compound  symmetry  case  functional  heat of solution of Hg [eV]  heat of solution of Hg at saturation [eV]  change of volume by one atom of Hg [Å³]
NbB3  C2/c  dilute Hg impurity  PBEsol  4.00  4.00  4.9
Sc2Zr3N4  P-3m1  dilute Hg impurity  r²SCAN  2.14  2.85  1.8